[HISS + transition-state theory with a kT/h prefactor] Si dangling bond back-bonded to three Si atoms near the HfSiO4/Si(001) interface, 0.5 Å into the Si from interface 2, the lower (001) face of Si against HfSiO4, total charge 0, reaction: Si-H + H2O → Si-OH + H2 (remark: one path at one site in one model; an end point may not be fully relaxed; not checked against measurements): log10 of the zero-point-corrected forward rate per second (at 125 °C) = -3.1, log10 of the zero-point-corrected forward rate per second (at 400 °C) = 3.7, log10 of the zero-point-corrected reverse rate per second (at 125 °C) = -10.4, log10 of the zero-point-corrected reverse rate per second (at 400 °C) = -0.7
[TASK] O interstitial near the a-Al2O3/β-Ga2O3(-201) interface, 0.7 Å into the β-Ga2O3 from interface 1, bonded to 3 Ga at charge +1, bonded to 3 Ga at charge -2 (remark: one site in one model; a metastable level in HSE06; the defect moves or rebonds away from this site; its depth differs with its charge; the same calculation in HSE06 missed its lab check): transition level above valence band of β-Ga2O3 (0/-1) = 2.68 eV
[ωB97M-V/C-PCM//B3LYP-D4] the aqueous cleavage of the Si-H bond of Si(SiH3)2(OH)-H (a cluster model of silicon) by OH⁻, 3 further explicit waters, etchant at 1 mol/L, associative path (remark: this method missed its lab check; in ωB97M-V/SMD it lies below a neighboring minimum, so is no barrier from that side): Gibbs energy of the third transition state relative to the separated reactants (H transfer, 25 °C) = 18.7 kJ/mol
[r2SCAN ΔSCF] amorphous HfO2 layer between (001)-oriented TaN electrodes with an additional 4.8 oxygen atoms per square nanometre, O atom (bonded to 1 Si at 1.64 Å and 2 Hf at 2.08 to 2.20 Å; bonded to the added Si; 4.3 Å into the amorphous HfO2 from the electrode's outer plane) at Si on Hf's site (3.0 Å into the amorphous HfO2 from the electrode's outer plane) in a stack (remark: atoms' shifts narrowly missed their lab check; one small model of the interface; the stack has a lower, rebuilt form; includes a wider rearrangement of the stack; the oxide's binding energies are probably too high): core-level O 1s binding energy (from the Fermi level, calibrated to one measured line) = 531.82 eV
[r2SCAN on PBEsol geometries] NiAl (Pm-3m), randomly placed Si atoms on Al sites, 25.0 per 100 lattice sites, or 50% of the Al sites: density of states at the Fermi level = 0.25 states/(eV atom)
[LAK on r2SCAN geometries] 4H-SiC:Se (P63mc, 1.56% of C sites, [Se] = 7.6×10²⁰ cm⁻³), dopants neutral and periodically repeated, site with 4 Si nearest neighbours (hexagonal), cell held at the undoped r2SCAN lattice, Wyckoff site symmetry m, SOC off (remark: not checked against measurements; another form is close in energy, and other methods may prefer it; one dopant per cell can't show mixed charge states): number of free carriers per dopant in the host's bands = 0.00
[LDA on r2SCAN+rVV10 geometries] tetragonal PbZr0.5Ti0.5O3(001) thin film (space group P4mm) with copper (001) top and bottom electrodes shorted together, 16 cation planes thick, ending in (Zr,Ti)O2 below and PbO above, ordered alloy, fcc Cu strained to fit the film, single domain (remark: not checked against measurements; an interface reacted; a band edge may be pinned at the Fermi level): difference between the polarities in the two interfaces' mean electron barrier (polarized up minus down) = 0.47 eV
[collision-limit rate theory on r2SCAN-D4//ωB97X-D3(BJ)] gas-phase ligand exchange via proton transfer HfF4 + (CH3)2NNH2 → Hf(CH3N(CH3)NH)F3 + HF (remark: the same calculation in ωB97M-V missed its lab check on rates; no saddle was found, and the real rate may be far lower): log10 of an upper bound on the rate constant in cm³ molecule⁻¹ s⁻¹ (100 °C, high-pressure limit) = -18.4, log10 of an upper bound on the rate constant in cm³ molecule⁻¹ s⁻¹ (200 °C, high-pressure limit) = -16.7, log10 of an upper bound on the rate constant in cm³ molecule⁻¹ s⁻¹ (300 °C, high-pressure limit) = -15.6, log10 of an upper bound on the rate constant in cm³ molecule⁻¹ s⁻¹ (400 °C, high-pressure limit) = -14.7